Simulation summary

r2SCAN+D3(BJ) gives In7GaSe5S3 (No. 156) a formation energy of -0.68 eV/atom.

MACE-MPA-0 (machine-learned potential) predicts that a neutral calcium vacancy in rubidium calcium bromide (Rb4CaBr6) (No. 167) (44-atom cell, from the pure elements) has a formation enthalpy of 6.03 eV.

r²SCAN gives Cu2SiSe3 (No. 9) a volume per atom of 20.7 Å³/atom.

r²SCAN gives the (100) face of Mg-Ce-Ni compound MgCe2Ni2 (No. 127) (3.7 Å film) a mean density of states in a window of roughly ±0.2 eV centred on E_F of 0.857 states/eV per atom, a spin polarisation near the Fermi level of 47.93 % and a highest spin moment of any atom of 0.965 Bohr magnetons.